Calculated properties

[RPBE] single sulfur atom on the (0001) face of magnesium (remark: the same calculation in r2SCAN+rVV10 missed its lab check on barriers): E_a for hopping along the fast-diffusion direction = 0.278 eV
[PBEsol] a single Mo adatom on one layer of pseudomorphic Ru on W(110) (remark: not checked against measurements; a lower route may have been missed; the clean slab's structure differs between functionals; the added element's arrangement is assumed): E_a for hopping along the fast-diffusion direction = 0.713 eV, E_exch, barrier for swapping with a top-layer atom = 0.736 eV
[RPBE] Co on Ta(110)-supported pseudomorphic bilayer Ti (one adatom) (remark: not checked against measurements; functionals disagree on its spin; the added element's arrangement is assumed): E_a for hopping along the fast-diffusion direction = 0.269 eV, E_exch, barrier for swapping with a top-layer atom = 0.782 eV
[r²SCAN+rVV10] isolated Ge adatom on the fully condensed, siloxane-capped α-quartz SiO2(0001) surface (remark: this method missed its lab check on barriers; the search for paths was incomplete; a saddle lies slightly off the traced path): E_a for hopping along the fast-diffusion direction = 0.179 eV, activation energy for surface diffusion by hopping, second-lowest-barrier direction = 0.191 eV
[PBEsol] one Ta adatom on strained Al(111) (ε_xx = ε_yy = +1.5%) (remark: not checked against measurements; the adatom is metastable, as it's lower once it enters or rearranges the surface): E_a for hopping along the fast-diffusion direction = 0.249 eV, E_exch, barrier for swapping with a top-layer atom = 0.116 eV
[PBEsol] single tungsten atom on the (100) face of silver (remark: the same calculation in r2SCAN+rVV10 missed its lab check on barriers): E_a for hopping along the fast-diffusion direction = 0.803 eV, E_exch, barrier for swapping with a top-layer atom = 0.420 eV
[r²SCAN+rVV10] single W adatom on one pseudomorphic layer of Cu grown on Ir(111) (remark: not checked against measurements; the adatom is metastable, as it's lower once it enters or rearranges the surface; it may sink or react before it hops; it's partly embedded in the top layer; the added element's arrangement is assumed): E_a for hopping along the fast-diffusion direction = 1.784 eV, E_exch, barrier for swapping with a top-layer atom = 0.192 eV
[PBEsol] individual silver atom adsorbed on the (110) surface of copper under an equibiaxial compressive strain of 1.5% (remark: not checked against measurements): E_a for hopping along the fast-diffusion direction = 0.303 eV, activation energy for surface diffusion by hopping, second-lowest-barrier direction = 1.025 eV, E_exch, barrier for swapping with a top-layer atom = 0.390 eV